## Rh(Me-amd)(CO)2 adsorbed on Rh(111) precovered with 7.6 CO per nm², 1.57 nm² cell, Me-amd: N,N'-dimethylacetamidinate
rev-vdW-DF2 results
length of the Rh–N bond in the adsorbed state: 2.03 Å
length of the Rh–O bond in the adsorbed state: 2.10 Å
d_max(C-O) within the adsorbate: 1.24 Å